Relaxed structures from a DFT study of these cases:
- N on O's site with added H near the interface of amorphous HfO2 on amorphous InGa3Zn2O8
- N on O's site near the interface of amorphous HfO2 on amorphous InGa3Zn2O8

They can include metastable forms and reference structures, such as a clean host or a free molecule. Learned potentials proposed many of the starting structures, and made any amorphous part.

A periodic cell (Ga30HHf40In10NO159Zn20, charge +3, net moment 1 μB), relaxed in HSE06:
261
Lattice="11 0 0 0 11 0 0 0 25.96" pbc="T T T"
Ga 0.893 4.829 0.189
O 0.63 1.274 0.4
Ga 1.841 9.29 0.572
O 4.542 5.7 0.687
O 0.667 7.894 0.718
O 4.341 10.951 0.665
O 10.262 5.794 0.919
O 3.507 8.427 0.905
Zn 4.772 1.868 0.997
In 9.757 2.391 1.124
O 7.675 9.92 1.315
Zn 7.277 0.815 1.714
O 1.844 5.457 1.685
O 7.232 5.836 1.667
Zn 7.116 7.927 1.807
In 9.757 9.81 1.87
O 0.998 10.281 1.931
Ga 1.404 1.237 2.146
O 6.226 2.588 2.138
Zn 5.749 4.555 2.07
Ga 4.527 9.745 2.11
O 3.155 1.978 2.177
Ga 0.514 6.734 2.253
O 9.105 7.779 2.324
O 0.596 2.97 2.405
In 3.469 6.737 2.446
O 9.324 0.825 2.502
Ga 8.92 5.54 2.525
O 8.893 3.669 2.553
Zn 2.651 3.799 2.696
O 5.241 8.04 2.846
O 5.779 0.022 3.018
O 1.712 7.818 3.133
O 4.259 4.898 3.347
O 3.328 10.133 3.445
O 10.607 5.735 3.53
Zn 7.552 2.817 3.629
Zn 4.05 0.97 3.7
Ga 1.5 9.618 3.725
Ga 0.207 4.027 3.893
O 10.296 9.623 4.023
O 1.175 0.702 4.064
O 8.19 6.033 4.26
In 10.094 0.775 4.519
In 9.066 7.925 4.479
Ga 6.763 10.617 4.494
O 1.94 4.238 4.562
Ga 5.459 7.847 4.691
O 7.111 8.848 4.669
O 3.487 6.883 4.871
O 8.037 0.936 4.965
O 10.28 2.932 5.043
O 6.625 3.537 5.103
Ga 3.499 5.037 5.145
O 3.713 1.882 5.297
Ga 7.235 5.171 5.525
O 1.63 9.294 5.585
O 5.907 6.404 5.693
O 5.918 0.181 6.028
In 1.92 1.186 6.007
Ga 2.779 8.015 6.109
Zn 5.091 2.856 6.158
O 4.59 8.676 6.331
O 9.739 7.871 6.443
O 10.815 0.308 6.569
Zn 0.004 9.311 6.642
Ga 7.48 1.073 6.783
Ga 10.491 3.354 6.806
O 4.103 4.489 6.824
Ga 4.753 10.349 7.131
O 1.097 2.6 7.309
O 10.564 5.103 7.308
O 7.961 5.185 7.252
Zn 5.685 7.235 7.369
O 3.043 10.973 7.406
O 6.342 2.292 7.587
O 9.128 2.293 7.588
Ga 9.175 6.565 7.588
O 2.062 7.429 7.702
O 8.322 10.75 7.848
Ga 9.951 0.612 8.233
Zn 0.972 5.878 8.226
O 7.394 7.635 8.264
In 7.725 3.584 8.624
Ga 4.282 4.659 8.729
O 0.391 9.833 8.671
O 5.762 10.363 8.67
O 4.58 6.637 8.842
Ga 7.458 9.402 8.873
Ga 2.202 10.313 8.902
Zn 1.866 2.613 8.984
Zn 5.504 1.525 9.218
O 3.842 2.88 9.198
O 10.197 6.898 9.198
Ga 2.881 7.372 9.419
O 6.079 4.635 9.569
O 2.414 5.464 9.569
O 3.459 9.156 9.611
O 2.008 0.76 9.978
Ga 10.732 8.678 9.989
O 9.927 1.006 10.085
O 7.224 2.041 10.092
In 6.366 6.65 10.11
O 8.958 9.294 10.161
O 8.962 4.127 10.383
O 6.43 8.806 10.537
Ga 9.577 5.864 10.648
O 1.34 7.835 10.585
Ga 4.883 9.892 10.638
O 1.23 3.131 10.742
O 4.881 0.697 10.855
Ga 8.308 0.89 11.029
Zn 0.54 0.442 11.143
In 3.347 2.013 11.21
O 8.136 6.797 11.206
Ga 1.902 4.821 11.321
Zn 7.34 3.5 11.462
O 0.054 5.322 11.598
O 4.818 6.72 11.665
Ga 7.977 8.741 11.686
O 3.561 4.038 11.771
In 10.357 3.112 11.883
O 0.132 9.65 11.88
H 4.566 7.626 11.989
O 7.726 10.645 12.254
O 4.435 9.244 12.375
O 8.319 2.071 12.528
Ga 1.123 8.054 12.462
Ga 4.601 5.192 12.653
O 0.034 1.358 12.827
N 6.363 4.434 12.808
O 2.131 6.346 12.842
O 2.828 0.972 12.923
O 10.562 7.41 13.282
O 1.254 3.716 13.393
O 7.608 8.26 13.4
Zn 10.43 10.502 13.478
O 9.613 4.22 13.563
Zn 5.842 8.877 13.614
Zn 3.263 10.207 13.579
Hf 0.223 5.513 13.731
Hf 7.532 0.872 14.087
O 6.782 4.427 14.058
O 2.02 8.65 14.073
Hf 1.613 1.944 14.153
O 4.205 5.278 14.466
Zn 8.947 7.58 14.524
Hf 3.082 7.027 14.811
O 9.032 10.776 14.809
O 5.854 1.965 14.883
O 0.646 0.031 15.033
O 4.917 7.936 15.058
O 6.169 10.446 15.1
O 8.617 2.196 15.325
Hf 8.656 4.199 15.348
O 9.792 5.948 15.302
O 3.338 2.502 15.37
O 1.469 5.796 15.384
Hf 5.14 3.788 15.455
O 3.194 10.587 15.515
O 0.704 2.394 15.983
Hf 4.721 0.671 16.226
Hf 10.116 1.042 16.152
O 7.887 7.739 16.293
Hf 1.436 9.545 16.277
O 6.91 4.636 16.454
Hf 6.183 8.858 16.489
O 2.687 7.857 16.621
O 10.872 7.965 16.676
Hf 0.145 5.936 16.905
O 9.895 4.239 17.018
Hf 2.3 2.95 17.192
O 4.382 3.876 17.274
O 10.413 10.396 17.342
O 6.103 1.327 17.638
Hf 9.194 8.594 17.744
O 4.92 9.956 17.652
O 3.59 1.522 17.849
O 5.441 7.387 17.769
O 1.625 4.696 17.921
O 7.57 9.817 17.886
O 9.612 1.712 17.994
Hf 6.793 5.965 17.978
O 2.184 10.055 17.989
Hf 3.534 8.225 18.48
O 1.233 1.976 18.641
O 8.379 6.899 18.747
Hf 5.306 2.825 18.88
Hf 10.426 3.437 18.902
O 10.762 5.854 18.921
O 1.641 7.705 19.191
Hf 6.553 0.084 19.316
Hf 10.132 0.217 19.325
O 6.015 4.811 19.298
Hf 2.766 0.478 19.432
O 3.694 6.357 19.515
O 10.113 8.96 19.49
O 8.845 4.316 19.831
O 6.994 2.168 19.87
Hf 1.704 5.739 19.872
O 4.75 0.989 20.028
O 3.487 9.521 20.105
O 0.89 10.843 20.269
O 8.383 10.891 20.254
O 4.178 3.428 20.431
O 10.042 1.967 20.473
O 0.708 3.969 20.452
Hf 9.459 6.21 20.472
Hf 0.876 8.833 20.692
O 6.238 9.726 20.918
Hf 4.632 5.318 21.137
O 2.471 1.608 21.192
O 0.301 6.814 21.293
Hf 7.759 3.303 21.372
O 8.252 7.57 21.381
Hf 0.654 2.242 21.607
O 2.607 5.633 21.697
O 6.569 4.885 21.833
Hf 8.165 9.552 21.849
O 5.309 7.156 21.918
Hf 4.474 9.074 21.898
O 10.318 9.503 21.993
Hf 4.287 2.037 22.084
O 2.334 8.441 22.131
O 9.008 5.212 22.225
O 6.297 2.198 22.522
O 4.319 10.978 22.555
O 4.221 4.003 22.887
Hf 7.189 6.586 22.877
O 8.754 2.691 23.033
Hf 1.674 6.762 23.107
O 0.51 3.418 23.195
O 0.488 0.89 23.271
O 7.188 8.625 23.448
O 8.699 10.657 23.54
Hf 10.703 10.138 23.842
Hf 9.669 4.315 23.946
O 0.338 8.181 23.957
O 4.329 8.903 24.024
O 3.211 1.697 24.054
Hf 7.144 2.142 24.445
O 5.839 5.928 24.42
O 3.151 6.35 24.383
O 0.342 5.75 24.484
O 8.621 6.373 24.493
Hf 3.949 10.834 24.588
O 6.111 0.259 24.693
Hf 1.303 2.155 24.717
Hf 4.167 4.45 24.809
O 1.95 10.251 24.982
O 8.049 3.865 25.114
Hf 7.507 9.891 25.16
O 5.432 2.966 25.392
Hf 10.215 7.309 25.39
Hf 4.677 7.426 25.367
O 2.359 3.804 25.489
O 10.707 3.455 25.57
O 9.623 9.332 25.559
Zn 7.264 5.487 25.762
O 8.25 1.224 25.912
O 6.392 8.26 25.931

A periodic cell (Ga30HHf40In10NO159Zn20, charge +2), relaxed in HSE06:
261
Lattice="11 0 0 0 11 0 0 0 25.96" pbc="T T T"
Ga 0.894 4.832 0.176
O 0.634 1.278 0.402
Ga 1.839 9.291 0.569
O 4.539 5.701 0.686
O 0.658 7.9 0.72
O 4.342 10.952 0.664
O 10.261 5.798 0.919
O 3.505 8.426 0.902
Zn 4.768 1.871 0.992
In 9.757 2.392 1.124
O 7.669 9.921 1.312
Zn 7.276 0.817 1.709
O 1.841 5.455 1.677
O 7.226 5.832 1.665
Zn 7.105 7.925 1.806
In 9.749 9.805 1.868
O 0.995 10.28 1.931
Ga 1.401 1.234 2.148
O 6.222 2.589 2.135
Zn 5.738 4.554 2.062
Ga 4.524 9.747 2.109
O 3.152 1.978 2.178
Ga 0.512 6.728 2.248
O 9.087 7.773 2.33
O 0.589 2.966 2.412
In 3.469 6.735 2.441
O 9.322 0.823 2.501
Ga 8.912 5.544 2.528
O 8.89 3.671 2.554
Zn 2.64 3.799 2.694
O 5.237 8.041 2.851
O 5.776 0.024 3.019
O 1.712 7.814 3.127
O 4.251 4.896 3.345
O 3.323 10.136 3.443
O 10.602 5.735 3.528
Zn 7.544 2.824 3.63
Zn 4.048 0.972 3.705
Ga 1.496 9.614 3.723
Ga 0.194 4.025 3.898
O 10.286 9.618 4.014
O 1.17 0.7 4.066
O 8.185 6.023 4.269
In 10.088 0.771 4.521
In 9.056 7.92 4.487
Ga 6.758 10.621 4.498
O 1.93 4.239 4.557
Ga 5.453 7.845 4.699
O 7.104 8.851 4.671
O 3.484 6.879 4.871
O 8.032 0.937 4.968
O 10.268 2.932 5.049
O 6.611 3.536 5.102
Ga 3.49 5.034 5.145
O 3.704 1.893 5.297
Ga 7.231 5.164 5.543
O 1.616 9.279 5.577
O 5.909 6.407 5.703
O 5.905 0.191 6.022
In 1.91 1.194 6.011
Ga 2.771 8.008 6.112
Zn 5.082 2.86 6.177
O 4.582 8.672 6.328
O 9.728 7.867 6.449
O 10.808 0.302 6.564
Zn 0.003 9.3 6.655
Ga 7.476 1.079 6.79
Ga 10.468 3.358 6.816
O 4.089 4.495 6.823
Ga 4.745 10.348 7.126
O 1.078 2.601 7.308
O 10.548 5.106 7.31
O 7.953 5.168 7.269
Zn 5.675 7.223 7.386
O 3.029 10.961 7.392
O 6.338 2.292 7.597
O 9.113 2.291 7.601
Ga 9.144 6.572 7.607
O 2.041 7.432 7.699
O 8.316 10.744 7.842
Ga 9.946 0.605 8.232
Zn 0.942 5.882 8.252
O 7.393 7.629 8.261
In 7.707 3.582 8.681
Ga 4.251 4.661 8.742
O 0.38 9.832 8.668
O 5.759 10.36 8.655
O 4.56 6.649 8.854
Ga 7.444 9.395 8.873
Ga 2.193 10.317 8.902
Zn 1.848 2.615 8.988
Zn 5.498 1.508 9.215
O 3.826 2.87 9.177
O 10.175 6.894 9.211
Ga 2.86 7.374 9.419
O 6.041 4.638 9.546
O 2.396 5.463 9.564
O 3.448 9.158 9.607
O 2.006 0.769 9.966
Ga 10.719 8.686 10.002
O 9.927 1.001 10.076
O 7.201 2.031 10.122
In 6.341 6.63 10.141
O 8.943 9.303 10.162
O 8.888 4.134 10.445
O 6.411 8.799 10.526
O 1.328 7.843 10.577
O 1.203 3.135 10.734
Ga 9.548 5.859 10.67
Ga 4.865 9.878 10.655
O 4.86 0.683 10.839
Ga 8.312 0.876 11.026
Zn 0.554 0.463 11.148
In 3.36 2.033 11.209
O 8.117 6.813 11.211
Ga 1.894 4.817 11.341
Zn 7.217 3.422 11.589
O 0.041 5.324 11.589
O 3.566 4.064 11.719
O 4.847 6.686 11.708
Ga 7.954 8.747 11.688
In 10.329 3.107 11.874
O 0.132 9.66 11.871
H 4.577 7.587 12.02
O 7.69 10.643 12.244
O 4.425 9.232 12.384
O 8.394 2.034 12.526
Ga 1.115 8.059 12.464
Ga 4.664 5.125 12.68
O 0.061 1.369 12.828
O 2.109 6.373 12.836
O 2.82 0.96 12.896
N 6.148 4.055 13.018
O 10.543 7.413 13.262
O 1.309 3.752 13.361
O 7.6 8.274 13.404
Zn 10.47 10.518 13.485
O 9.665 4.199 13.573
Zn 5.834 8.885 13.633
Zn 3.259 10.21 13.584
Hf 0.229 5.525 13.724
Hf 7.56 0.862 14.092
Hf 1.643 1.98 14.133
O 2.002 8.664 14.081
O 6.891 4.521 14.154
O 4.182 5.316 14.485
Zn 8.923 7.56 14.514
Hf 3.092 7.025 14.807
O 9.068 10.774 14.81
O 5.925 1.912 14.934
O 0.684 0.047 15.04
O 4.917 7.954 15.079
O 6.192 10.432 15.106
O 8.651 2.195 15.32
O 3.368 2.437 15.33
Hf 5.298 3.814 15.316
Hf 8.657 4.209 15.327
O 9.798 5.961 15.298
O 1.471 5.801 15.378
O 3.243 10.55 15.522
O 0.735 2.425 15.961
Hf 10.152 1.062 16.143
Hf 4.73 0.712 16.207
O 7.882 7.744 16.305
Hf 1.459 9.546 16.262
O 6.957 4.623 16.53
Hf 6.183 8.872 16.502
O 2.695 7.854 16.629
O 10.884 7.975 16.674
Hf 0.16 5.943 16.899
O 9.93 4.25 17.021
Hf 2.365 2.987 17.142
O 4.443 3.836 17.183
O 10.415 10.408 17.341
O 6.117 1.311 17.648
Hf 9.207 8.601 17.732
O 4.938 9.953 17.709
O 3.607 1.534 17.835
O 5.442 7.392 17.775
O 1.667 4.721 17.911
O 7.588 9.826 17.894
O 9.639 1.725 17.989
Hf 6.805 5.981 17.985
O 2.194 10.066 17.983
Hf 3.549 8.244 18.472
O 1.278 2.023 18.619
Hf 5.317 2.848 18.832
O 8.402 6.907 18.75
Hf 10.463 3.445 18.883
O 10.785 5.855 18.922
O 1.649 7.712 19.186
Hf 6.532 0.081 19.302
Hf 10.109 0.218 19.319
O 6.009 4.832 19.308
Hf 2.755 0.507 19.407
O 3.707 6.377 19.52
O 10.119 8.968 19.489
O 8.869 4.322 19.833
O 6.991 2.181 19.86
Hf 1.722 5.746 19.859
O 4.741 0.996 20.024
O 3.446 9.53 20.122
O 0.878 10.868 20.248
O 8.366 10.9 20.262
O 4.182 3.432 20.4
O 10.046 1.975 20.464
O 0.725 3.976 20.457
Hf 9.477 6.216 20.464
Hf 0.901 8.854 20.671
O 6.228 9.713 20.918
Hf 4.647 5.318 21.115
O 2.468 1.609 21.195
Hf 7.771 3.3 21.348
O 0.315 6.828 21.289
O 8.256 7.571 21.379
Hf 0.654 2.249 21.599
O 2.621 5.638 21.692
O 6.582 4.88 21.83
Hf 8.162 9.551 21.839
O 5.314 7.155 21.92
Hf 4.467 9.075 21.891
Hf 4.299 2.033 22.048
O 10.323 9.513 21.984
O 2.33 8.448 22.145
O 9.022 5.228 22.229
O 6.304 2.19 22.516
O 4.323 10.979 22.552
O 4.228 3.992 22.869
Hf 7.193 6.584 22.868
O 8.759 2.692 23.023
Hf 1.671 6.764 23.088
O 0.51 3.418 23.197
O 0.487 0.891 23.27
O 7.192 8.624 23.448
O 8.695 10.657 23.537
Hf 10.699 10.139 23.83
Hf 9.67 4.313 23.937
O 0.333 8.182 23.955
O 4.33 8.904 24.022
O 3.212 1.696 24.055
Hf 7.146 2.142 24.433
O 5.835 5.924 24.417
O 3.149 6.346 24.377
O 0.341 5.753 24.479
O 8.615 6.378 24.499
Hf 3.952 10.838 24.582
O 6.113 0.259 24.694
Hf 1.306 2.152 24.712
Hf 4.168 4.445 24.785
O 1.953 10.253 24.981
O 8.046 3.866 25.102
Hf 7.504 9.885 25.153
O 5.433 2.967 25.386
Hf 10.212 7.309 25.384
Hf 4.672 7.421 25.358
O 2.36 3.806 25.48
O 10.707 3.457 25.57
O 9.617 9.332 25.557
Zn 7.261 5.486 25.759
O 8.251 1.232 25.911
O 6.387 8.256 25.931

A periodic cell (Ga30Hf40In10O160Zn20), relaxed in r2SCAN:
260
Lattice="11 0 0 0 11 0 0 0 25.96" pbc="T T T"
Ga 0.858 4.878 0.176
O 0.61 1.362 0.462
O 4.544 5.646 0.641
Ga 1.838 9.274 0.583
O 4.404 10.899 0.642
O 0.662 7.874 0.719
Zn 4.831 1.831 0.939
O 10.245 5.781 0.941
O 3.496 8.395 0.901
In 9.709 2.393 1.111
O 7.633 9.915 1.344
O 1.842 5.52 1.657
O 7.231 5.795 1.665
Zn 7.286 0.819 1.773
Zn 7.119 7.889 1.829
In 9.744 9.798 1.912
O 0.985 10.282 1.904
O 3.196 1.933 2.079
O 6.221 2.574 2.112
Zn 5.754 4.518 2.07
Ga 4.583 9.73 2.127
Ga 1.418 1.253 2.188
Ga 0.47 6.746 2.287
O 9.113 7.751 2.319
Zn 2.683 3.799 2.393
O 9.329 0.825 2.503
In 3.463 6.77 2.471
O 0.796 3.086 2.572
O 8.858 3.611 2.567
Ga 8.905 5.47 2.582
O 5.309 8.027 2.833
O 5.79 0.022 3.043
O 1.665 7.825 3.183
O 4.164 4.783 3.274
O 3.327 10.14 3.405
O 10.598 5.712 3.57
Zn 4.082 0.989 3.683
Zn 7.519 2.768 3.689
Ga 1.482 9.645 3.714
O 1.17 0.677 4.034
O 10.305 9.604 4.048
Ga 0.379 4.1 4.107
O 8.132 6.003 4.277
In 9.092 7.872 4.521
Ga 6.764 10.597 4.537
In 10.083 0.777 4.56
O 3.641 6.905 4.715
Ga 5.534 7.778 4.729
O 7.146 8.821 4.707
O 8.01 0.971 4.982
O 10.359 2.906 5.093
O 6.507 3.583 5.059
O 1.862 4.654 5.116
Ga 3.7 5.023 5.113
O 3.649 1.976 5.212
Ga 7.277 5.121 5.636
O 1.696 9.362 5.582
O 5.884 6.311 5.792
O 5.875 0.175 6.037
In 1.95 1.062 6.017
Ga 2.815 7.994 5.973
Zn 5.061 2.788 6.203
O 4.608 8.612 6.332
O 9.84 7.75 6.46
O 10.829 0.266 6.585
Zn 0.043 9.252 6.631
Ga 7.484 1.032 6.85
Ga 10.526 3.172 6.912
O 4.015 4.454 6.901
Zn 1.746 5.11 7.143
Ga 4.763 10.265 7.158
O 1.248 2.565 7.328
O 10.822 4.927 7.288
O 8.142 5.059 7.288
O 2.103 7.155 7.424
Ga 9.566 6.271 7.519
Zn 5.549 7.14 7.496
O 3.077 10.962 7.468
O 6.337 2.281 7.58
O 9.145 2.194 7.692
O 8.328 10.631 7.835
Ga 9.954 0.476 8.299
O 7.186 7.555 8.417
O 0.405 9.744 8.653
O 5.769 10.282 8.676
In 7.699 3.516 8.797
Ga 4.295 4.524 8.865
Ga 7.42 9.307 8.919
Zn 2.042 2.229 9.002
O 4.498 6.518 9.025
Ga 2.224 10.22 8.954
Zn 5.537 1.279 9.217
O 2.352 5.186 9.173
O 10.051 6.811 9.236
Ga 2.703 7.179 9.217
O 3.955 2.674 9.295
O 3.445 8.964 9.498
O 6.062 4.549 9.644
Ga 10.686 8.502 9.871
O 7.223 1.838 9.993
O 2.214 0.608 10.125
O 9.972 0.896 10.152
O 8.967 9.229 10.188
In 6.371 6.562 10.251
O 0.851 2.885 10.491
O 1.307 7.702 10.522
O 8.716 4.187 10.669
Ga 1.64 4.499 10.728
Ga 9.542 5.864 10.74
O 6.389 8.757 10.71
Ga 4.727 9.657 10.758
O 5.037 0.438 10.968
Ga 8.301 0.856 11
Zn 0.65 0.529 11.194
In 3.808 1.987 11.448
O 3.341 4.128 11.447
O 0.135 5.253 11.533
O 8.195 6.837 11.472
In 10.19 3.027 11.833
Ga 7.966 8.774 11.774
O 0.435 9.727 12.002
O 5.353 6.258 12.079
Zn 7.144 3.723 12.152
O 8.037 10.617 12.331
Ga 1.287 8.118 12.425
O 4.168 8.987 12.408
O 8.282 2.12 12.479
Ga 3.852 5.409 12.601
O 0.079 1.425 12.943
O 2.889 0.913 12.997
O 5.247 2.886 13.041
O 2.318 6.543 12.976
O 10.696 7.348 13.145
Zn 5.617 7.83 13.175
O 1.517 3.814 13.363
O 9.796 4.174 13.612
O 7.462 8.377 13.558
Zn 10.743 10.494 13.573
Hf 0.338 5.461 13.666
Zn 3.404 10.164 13.678
O 7.044 4.401 14.022
Hf 7.813 0.785 14.057
Hf 1.708 2.04 14.118
O 5.802 1.996 14.102
Zn 8.962 7.457 14.113
O 4.073 5.26 14.445
O 1.939 8.699 14.372
O 9.352 10.759 14.86
Hf 3.025 7.023 14.982
O 4.909 7.8 15.034
O 0.981 0.145 15.185
Hf 5.392 3.899 15.178
O 9.692 6.074 15.236
O 8.742 2.208 15.3
Hf 8.618 4.264 15.28
O 6.497 10.925 15.312
O 3.442 2.403 15.382
O 1.389 5.762 15.43
O 3.958 10.3 15.543
O 0.778 2.596 15.931
Hf 4.816 0.994 16.219
Hf 10.306 1.155 16.163
Hf 5.811 9.198 16.182
O 6.891 5.08 16.389
Hf 1.314 9.506 16.37
O 7.553 8.199 16.532
O 6.065 2.549 16.681
O 10.775 8.055 16.712
O 2.558 7.812 16.777
Hf 0.021 6.014 16.89
O 9.828 4.356 17.032
Hf 2.418 3.169 17.123
O 4.185 4.32 17.078
O 10.619 10.477 17.372
Hf 9.13 8.826 17.743
O 5.485 10.659 17.746
Hf 6.717 6.504 17.753
O 5.247 7.909 17.797
O 3.818 1.815 17.907
O 2.409 10.175 17.902
O 9.73 1.825 17.97
O 1.463 4.762 17.97
O 8.132 10.486 18.278
Hf 5.404 3.424 18.51
O 1.41 2.13 18.583
Hf 3.375 8.251 18.607
O 8.374 7.078 18.687
Hf 10.485 3.553 18.855
O 10.691 5.958 18.933
O 5.985 5.262 19.132
O 1.479 7.817 19.25
Hf 9.844 0.296 19.348
Hf 2.745 0.664 19.359
Hf 6.48 0.201 19.531
O 3.572 6.411 19.52
O 6.884 2.302 19.571
O 9.987 9.067 19.59
O 8.839 4.378 19.8
Hf 1.591 5.817 19.911
O 4.666 0.934 20.162
O 4.324 3.517 20.241
O 3.404 9.577 20.156
O 0.786 10.972 20.175
O 9.967 2.099 20.44
Hf 9.378 6.284 20.438
O 0.689 4.025 20.491
O 8.273 0.202 20.683
Hf 0.788 8.995 20.73
O 6.21 9.729 20.969
Hf 4.601 5.362 21.107
O 2.425 1.727 21.181
Hf 7.78 3.265 21.245
O 0.221 6.861 21.329
O 8.175 7.618 21.371
Hf 0.583 2.267 21.61
O 6.575 4.87 21.716
O 2.571 5.678 21.705
O 5.276 7.18 21.919
Hf 4.409 9.102 21.917
Hf 8.149 9.594 21.935
Hf 4.304 2.038 21.955
O 10.292 9.546 22.083
O 8.971 5.269 22.22
O 2.26 8.507 22.168
O 6.323 2.151 22.384
O 4.262 0.007 22.573
O 4.215 4.005 22.795
Hf 7.177 6.569 22.854
O 8.76 2.709 22.959
Hf 1.619 6.803 23.107
O 0.499 3.447 23.202
O 0.456 0.915 23.287
O 7.197 8.614 23.501
O 8.677 10.703 23.631
Hf 9.638 4.341 23.917
Hf 10.691 10.166 23.934
O 0.298 8.208 24.015
O 4.29 8.913 24.039
O 3.185 1.733 24.097
Hf 7.167 2.096 24.36
O 5.818 5.895 24.372
O 3.124 6.344 24.354
O 0.294 5.775 24.474
O 8.586 6.357 24.507
O 6.088 0.256 24.628
Hf 3.919 10.863 24.597
Hf 1.288 2.183 24.729
Hf 4.161 4.417 24.75
O 1.899 10.285 25.001
O 8.02 3.84 25.062
Hf 7.464 9.897 25.212
O 5.449 2.939 25.294
Hf 10.158 7.316 25.435
Hf 4.655 7.4 25.361
O 2.34 3.84 25.503
O 10.671 3.485 25.568
O 9.585 9.335 25.605
Zn 7.219 5.446 25.761
O 8.207 1.214 25.899
O 6.373 8.222 25.941
